First-principles data

monoclinic Ba$_2$VS$_4$ [P2$_1$/m, No. 11], (001)-oriented surface, Ba-terminated, with S beneath, from the bulk band edges; HSE06; VBM depth below vacuum 4.29 eV
orthorhombic ZnGeN$_2$ [Pna2$_1$, No. 33], Zn on the Ge site; HSE06 (remark: further charges may be stable); (3+/0) thermodynamic transition level above the valence band edge 0.33 eV; (3+/0) thermodynamic transition level below the conduction band edge 2.92 eV; (0/1-) thermodynamic transition level above the valence band edge 0.81 eV; (0/1-) thermodynamic transition level below the conduction band edge 2.44 eV; (1-/2-) thermodynamic transition level above the valence band edge 1.38 eV; (1-/2-) thermodynamic transition level below the conduction band edge 1.88 eV